gas-phase dissociation TaCl4(OMe)⁻ → TaCl4 + OCH3⁻ | ωB97M-V//ωB97X-D3(BJ) (remark: not checked against measurements) | dissociation energy at 0 K 4.75 eV
dissociative ionization of gaseous GeO2 into GeO + O⁺ + 2 e⁻ by electron impact | CCSD(T)//ωB97X-D3(BJ) (remark: not checked against measurements) | minimum energy thermochemically required for the reaction at 0 K 16.48 eV
pre-abstraction complex for Al(CH3)2Cl + CH3 → Al(CH2)(CH3)Cl + CH4 (gas phase), doublet state | ωB97M-V//ωB97X-D3(BJ) (remark: not checked against measurements) | enthalpy minus the summed enthalpies of the isolated reactants, all at 298 K -28.1 kJ mol⁻¹
MgCp2 adsorbed on Si(111), with one CH3 on each top Si atom, molecularly adsorbed at 0.87 per nm² | r2SCAN+rVV10 | shortest non-bonded adsorbate H to surface H distance 2.31 angstrom
unpassivated germanium (100) in the p(2×2) tilted-dimer structure, surface Ge atom (bonded to 3 Ge, and to F of the adsorbate; 0.6 Å below the adsorbate-free surface's top heavy atom) beside reacted XeF2 (split into Xe (with no bond to the surface) and 2 × F (on Ge)), adsorption density 0.78 nm⁻² | PBEsol ΔSCF on r2SCAN+rVV10 geometries (remark: its lab check passed, but had no case like this; a 3p hole stands in for the 3d one; other products may be lower) | binding energy E_b of the germanium 3d5/2 level with respect to the vacuum level of the surface without adsorbates (calibrated to one measured line) 34.44 eV | XPS chemical shift of Ge 3d5/2 from the substrate component 0.62 eV
two-atom system of uncharged S and Cs in free space, most stable electronic state found within the spin-unrestricted approach | scalar-relativistic LDA (remark: unlike r2SCAN's) | number of excess majority-spin electrons at a distance of 0.25 Å 5 | number of excess majority-spin electrons at a distance of 0.35 Å 1
bare Pt(111), reaction Ru(tmm)(CO)3 → C7H5O3Ru* + H* (by C-H scission; Ru(tmm)(CO)3 = tricarbonyl(trimethylenemethane)ruthenium), 1.07 nm² cell | r2SCAN+rVV10 (remark: not checked against measurements; its electronic state is in doubt) | reaction energy with the products still adsorbed, referenced to the separated reactants -3.61 eV
amorphous InGaZnO4, O atom (neighbours Ga at 1.91 Å (which has 5 O), In at 2.06 Å (5 O), In at 2.12 Å (3 O); 3.34 Å from the defect) at an O vacancy holding one H (charge 0; as H on metal; the missing O was bonded to 2 In and 1 Zn; nearest metals In at 1.9 Å, In at 2.2 Å, Zn at 2.4 Å, Ga at 3.4 Å and Ga at 3.6 Å) | LAK on r2SCAN geometries (remark: a learned potential made the glass; it may ionize in a larger cell; this form is never the stable one in HSE06) | s-projected atomic spin population (PAW sphere) 0.009 electrons | p spin population ρ_p inside the atom's PAW sphere 0.043 electrons
gaseous HfH(NMe2), name: (dimethylamido)hydridohafnium | r2SCAN-D4//ωB97X-D3(BJ) (remark: not checked against measurements; the spin-orbit correction may lower a closed shell slightly too much) | ionization energy without geometry relaxation 6.46 eV | ionization energy (adiabatic) 6.15 eV | electron affinity (vertical) 0.23 eV | EA_ad 0.29 eV
(101) face of alpha-cristobalite SiO2 carrying 4.9 hydroxyls per square nanometre as single silanols, C atom (in C2H2; bonded to H and C, and to Si of the surface) of reacted C2H2 (turned into C2H3O (with OH from the slab, on Si)), adsorption density 0.61 nm⁻² | r2SCAN on r2SCAN+rVV10 geometries (remark: other products may be lower) | net Bader charge of the carbon atom in the ground state -0.51 e | final-state partial charge on C from Bader analysis, including the charge of the core hole -1.52 e | adsorbate Bader electron gain in the core-hole state (overstates charge transfer) 0.34
adsorbate-free Rh(111), surface Rh atom (bonded to 9 Rh, and to C of the adsorbate; 0.1 Å above the adsorbate-free surface's top heavy atom; one of 2 alike) beside reacted CH2 (split into CH (on Rh) and H (on Rh)), adsorption density 1.01 nm⁻² | r2SCAN ΔSCF on r2SCAN+rVV10 geometries (remark: other products may be lower) | binding energy of the Rh 3d5/2 photoemission line (zero at the Fermi level, calibrated using one measured line) 307.12 eV | XPS chemical shift of Rh 3d5/2 from the substrate component -0.10 eV | Rh 3d5/2 initial-state shift vs. the substrate line -0.27 eV | Rh 3d5/2 final-state shift vs. the substrate line 0.17 eV
Ca:HfO2 in the antipolar Pbca phase, 3.12 cation% Ca, with compensating V_O on 1.56% of O sites, film constrained in plane to the (111) net of the polar phase, biaxially strained by -3%, own lowest-energy orientation, alloy modeled by one Hf31CaO63 SQS | r2SCAN (remark: not checked against measurements) | film energy relative to the polar orthorhombic phase (Pca2_1) film -25.5 meV per formula unit
wurtzite GaN with Ca on 8.33% of the cation sites and Zr on 8.33% of the cation sites, stress-free, one quasi-random Ga40Ca4Zr4N48 cell, single domain | HSE06 (remark: not checked against measurements) | piezoelectric modulus e33 1.10 C/m² | piezoelectric modulus e31 -0.44 C/m² | piezoelectric modulus e15 -0.30 C/m² | e31,eff of a substrate-clamped thin film -0.84 C/m²
(2×2)-O_hcp/Ru(0001) at θ_O = 0.25, Mo atom (bonded to 5 Cl, and to O of the surface) of intact adsorbed MoCl5, adsorption density 0.99 nm⁻² | RPBE ΔSCF on r2SCAN+rVV10 geometries (remark: not checked against measurements; at best metastable, as a reacted form is lower; about the mean of a spin-split line; less sure for a transition metal in a compound) | Mo 3d5/2 chemical shift ΔE_B referenced to Mo with 6 C neighbours in hexacarbonylmolybdenum vapour after adding the work function of the surface without the adsorbate -1.06 eV
amorphous SiBCN with 8% H (modelled as Si28B24N54C8H10), reaction B-N + HF → B-F + H-N of one molecule with one B-N bond, at one 1.46 Å bond picked as typical, with the attacked B bonded to 3 N, and the leaving N to 1 B and 2 Si at angles of 81° and 83° to the bond | r2SCAN on r2SCAN+rVV10 geometries (remark: barely checked against measurements; the glass is a bond-switching model; this glass's gap and easiest reactions may be those of defects; probably about 0.2 eV too low, to judge by coupled cluster on molecules; the highest of 2 saddles; next to no barrier is left with zero-point energy; a higher saddle may lie on the way) | activation energy relative to the molecule's lowest-energy state next to the bond 0.03 eV
SiCl4(ads) → SiCl3(ads) + Cl(ads) on CoSi2(110) with mixed Co/Si termination | harmonic transition-state theory on r2SCAN+rVV10//rev-vdW-DF2 (remark: the same calculation in rev-vdW-DF2 missed its lab check on barriers; the saddle is mainly another motion than the bond's breaking) | log10(k_f/s⁻¹) at 200 °C 5.8 | log10(k_f/s⁻¹) at 300 °C 6.9 | log10(k_f/s⁻¹) at 400 °C 7.7 | log10(k_rev/s⁻¹) at 300 °C, per site at unit coverages -2.5 | log10 of the reaction probability per gas-surface collision at 300 °C -4.7
gaseous RhCp(CO)(NCMe)⁺, doublet, cation of: (acetonitrile)(carbonyl)(cyclopentadienyl)rhodium | ωB97X-D3(BJ) | distance from the Rh centre to the nearest ligand C atom 1.941 angstrom | longest Rh–C distance from the central atom to a ligand 2.241 angstrom | Rh–N distance 2.059 angstrom | C–Rh–Cp(centroid) 130 ° | θ(C–Rh–N) 96 ° | θ(Cp-Rh-N) 134 °
amorphous phase of In-Ga-Zn-O with 1:2:1 cation stoichiometry, O atom (neighbours Ga at 1.84 Å (which has 3 O), Zn at 1.96 Å (4 O), In at 2.23 Å (6 O); 3.27 Å from the defect) at an O vacancy (charge +1; the missing O was bonded to 2 In and 1 Ga; nearest metals Ga at 1.9 Å, In at 2.2 Å, In at 2.3 Å, Zn at 2.9 Å and In at 3.7 Å) | HSE06 on r2SCAN geometries (remark: a learned potential made the glass; this form is never the stable one in HSE06) | s-projected atomic spin population (PAW sphere) 0.004 electrons | p spin population ρ_p inside the atom's PAW sphere 0.038 electrons
surface reaction RuCl4* + AlH3* ⟶ AlH3Cl* + RuCl3* on the Al-terminated RuAl(100) slab | harmonic transition-state theory on rev-vdW-DF2 (remark: this method missed its lab check on barriers) | log10 of the forward rate coefficient in s⁻¹ per surface site at 200 °C, for unit coverages of the reactants 5.8 | log10 of the forward rate coefficient in s⁻¹ per surface site at 300 °C, for unit coverages of the reactants 7.1 | log10 of the forward rate coefficient in s⁻¹ per surface site at 400 °C, for unit coverages of the reactants 8.0
gas-phase dissociative ionization e⁻ + Ta(NtBu)(NMe2)3 → Ta(NtBu)(NMe2)2⁺ + NMe2 + 2 e⁻ | B2GP-PLYP-D3(BJ)//ωB97X-D3(BJ) (remark: not checked against measurements) | minimum energy thermochemically required for the reaction at 0 K 9.79 eV
gas-phase reaction V(OEt)4 + H2O → V(OH)(OEt)3 + EtOH | ωB97M-V//PBE0-D3(BJ) (remark: not checked against measurements) | 298 K reaction enthalpy 13.7 kJ mol⁻¹ | reaction Gibbs energy, Δ_rG, at T = 298 K and p = 1 bar 5 kJ mol⁻¹ | reaction Gibbs energy, Δ_rG, at T = 500 K and p = 1 bar -2 kJ mol⁻¹ | reaction Gibbs energy, Δ_rG, at T = 700 K and p = 1 bar -10 kJ mol⁻¹
CoCp2 adsorbed on bare α-Al2O3(0001), molecularly adsorbed at 0.73 per nm² | r2SCAN+rVV10 (remark: partly dissociated, with a bond stretched by over 18%; a dense layer's value rather than a lone molecule's) | Bader charge on the adsorbate (net, positive for electron loss) -0.15 e | change in vacuum level on adsorption 0.18 eV | absolute value of the Hirshfeld magnetic moment on the adsorbate 0.94 Bohr magnetons
Si-doped InP (F-43m, 7.3×10²⁰ cm⁻³, 3.7% of In sites substituted), ordered doping with neutral centers, lattice parameters constrained to undoped r2SCAN+rVV10 values, excluding spin-orbit coupling | HSE06 on r2SCAN geometries (remark: this method missed its lab check) | calculated change in E_g on adding as many electrons to the undoped host in jellium -0.043 eV
amorphous phase of In-Ga-Zn-O with 1:3:2 cation stoichiometry, O atom (bonded to 2 Ga and 1 Zn at 1.85 to 2.04 Å) (the higher in coupling of 2 such), defect-free, melt-quenched sample 7 | LAK on r2SCAN geometries (remark: such values missed their lab check; a learned potential made the glass) | nuclear quadrupole coupling constant C_Q of ¹⁷O 4.05 MHz